DFT results

Ga<sub>2</sub>Al<sub>2</sub>B<sub>3</sub>As<sub>7</sub> [R3m]
functional: DFT-r2SCAN
cell volume per atom: 18.9 A^3/atom

TaTi<sub>2</sub>SiC<sub>4</sub> [P3m1], biaxially strained by -3% in the (10-10) plane
functional: DFT-r2SCAN
cell volume per atom: 12.3 A^3/atom

Pb<sub>2</sub>SnTi<sub>3</sub>O<sub>9</sub> [P4/mmm]
functional: DFT-PBEsol
cell volume per atom: 12.0 A^3/atom

CdSnSTe [P4/mmm], at p = 2 GPa
functional: PET-OMAD-S (machine-learned potential)
cell volume per atom: 24.7 A^3/atom